First-principles data

With transition-state theory on r²SCAN+rVV10, we obtain for a B adatom on Al(110) (remark: this method missed its lab check on barriers) an adatom hop rate per path along the second-easiest diffusion direction at 25 °C of 4e-06 s⁻¹, an adatom hop rate per path along the second-easiest diffusion direction at 100 °C of 0.020 s⁻¹, an adatom hop rate per path along the second-easiest diffusion direction at 250 °C of 340 s⁻¹ and an adatom hop rate per path along the second-easiest diffusion direction at 400 °C of 77000 s⁻¹.
Calculations on a single Pd adatom on clean AlN(101̄0) with transition-state theory on PBEsol with r²SCAN+rVV10's prefactor (remark: the same calculation in r2SCAN+rVV10 missed its lab check on barriers) yield an adatom hop rate per path along the second-easiest diffusion direction at 25 °C of 0.012 s⁻¹, an adatom hop rate per path along the second-easiest diffusion direction at 100 °C of 9.0 s⁻¹, an adatom hop rate per path along the second-easiest diffusion direction at 250 °C of 17000 s⁻¹ and an adatom hop rate per path along the second-easiest diffusion direction at 400 °C of 1.1e+06 s⁻¹.
Calculations on a single V adatom on clean GaN(101̄0) with transition-state theory on r²SCAN+rVV10 (remark: this method missed its lab check on barriers; a lower site may have been missed; the adatom is metastable, as it's lower once it enters or rearranges the surface; assumes that the spin changes freely along the path; functionals disagree on its spin) yield an adatom hop rate per path along the second-easiest diffusion direction at 25 °C of 4.7e-22 s⁻¹, an adatom hop rate per path along the second-easiest diffusion direction at 100 °C of 4.2e-15 s⁻¹, an adatom hop rate per path along the second-easiest diffusion direction at 250 °C of 3.6e-07 s⁻¹ and an adatom hop rate per path along the second-easiest diffusion direction at 400 °C of 0.0090 s⁻¹.
With transition-state theory on rev-vdW-DF2 with r²SCAN+rVV10's prefactor, we obtain for a single Ag adatom on clean InAs(110) (remark: the same calculation in r2SCAN+rVV10 missed its lab check on barriers) an adatom hop rate per path along the second-easiest diffusion direction at 25 °C of 0.095 s⁻¹, an adatom hop rate per path along the second-easiest diffusion direction at 100 °C of 42 s⁻¹, an adatom hop rate per path along the second-easiest diffusion direction at 250 °C of 43000 s⁻¹ and an adatom hop rate per path along the second-easiest diffusion direction at 400 °C of 2e+06 s⁻¹.
Calculations on a single Al adatom on bare rutile TiO2(110) with transition-state theory on rev-vdW-DF2 with r²SCAN+rVV10's prefactor (remark: the same calculation in r2SCAN+rVV10 missed its lab check on barriers; the adatom is metastable, as it's lower once it enters or rearranges the surface; depends on the slab's thickness) yield an adatom hop rate per path along the second-easiest diffusion direction at 25 °C of 2.5e-17 s⁻¹, an adatom hop rate per path along the second-easiest diffusion direction at 100 °C of 2.9e-11 s⁻¹, an adatom hop rate per path along the second-easiest diffusion direction at 250 °C of 0.00025 s⁻¹ and an adatom hop rate per path along the second-easiest diffusion direction at 400 °C of 1.7 s⁻¹.
Calculations on a single Ag adatom on Rh(110) with transition-state theory on r²SCAN+rVV10 with PBEsol's prefactor (remark: this method missed its lab check on barriers; the slab's magnetism may be an artefact) yield an adatom hop rate per path along the second-easiest diffusion direction at 25 °C of 2.4e-05 s⁻¹, an adatom hop rate per path along the second-easiest diffusion direction at 100 °C of 0.065 s⁻¹, an adatom hop rate per path along the second-easiest diffusion direction at 250 °C of 530 s⁻¹ and an adatom hop rate per path along the second-easiest diffusion direction at 400 °C of 79000 s⁻¹.
Calculations on a Zr adatom on Cu(110) with transition-state theory on PBEsol with r²SCAN+rVV10's prefactor (remark: the same calculation in r2SCAN+rVV10 missed its lab check on barriers; the adatom is metastable, as it's lower once it enters or rearranges the surface) yield an adatom hop rate per path along the second-easiest diffusion direction at 25 °C of 1.8e-21 s⁻¹, an adatom hop rate per path along the second-easiest diffusion direction at 100 °C of 8.8e-15 s⁻¹, an adatom hop rate per path along the second-easiest diffusion direction at 250 °C of 3.7e-07 s⁻¹ and an adatom hop rate per path along the second-easiest diffusion direction at 400 °C of 0.0061 s⁻¹.
With transition-state theory on r²SCAN+rVV10 with PBEsol's prefactor, we obtain for a V adatom on Ru(101̄0) (remark: this method missed its lab check on barriers; the slab's magnetism may be an artefact) an adatom hop rate per path along the second-easiest diffusion direction at 25 °C of 9.4e-05 s⁻¹, an adatom hop rate per path along the second-easiest diffusion direction at 100 °C of 0.18 s⁻¹, an adatom hop rate per path along the second-easiest diffusion direction at 250 °C of 940 s⁻¹ and an adatom hop rate per path along the second-easiest diffusion direction at 400 °C of 110000 s⁻¹.
With transition-state theory on r²SCAN+rVV10 with rev-vdW-DF2's prefactor, we obtain for an isolated Rh adatom on clean β-Mo₂N(001) (remark: this method missed its lab check on barriers; the slab's magnetism may be an artefact) an adatom hop rate per path along the second-easiest diffusion direction at 25 °C of 3.3e-06 s⁻¹, an adatom hop rate per path along the second-easiest diffusion direction at 100 °C of 0.011 s⁻¹, an adatom hop rate per path along the second-easiest diffusion direction at 250 °C of 110 s⁻¹ and an adatom hop rate per path along the second-easiest diffusion direction at 400 °C of 19000 s⁻¹.
With transition-state theory on r²SCAN+rVV10 with PBEsol's prefactor, we obtain for a Mg adatom on W(211) (remark: this method missed its lab check on barriers; the program warned about an electronic state; the slab's magnetism may be an artefact) an adatom hop rate per path along the second-easiest diffusion direction at 25 °C of 3.6e-07 s⁻¹, an adatom hop rate per path along the second-easiest diffusion direction at 100 °C of 0.0027 s⁻¹, an adatom hop rate per path along the second-easiest diffusion direction at 250 °C of 71 s⁻¹ and an adatom hop rate per path along the second-easiest diffusion direction at 400 °C of 20000 s⁻¹.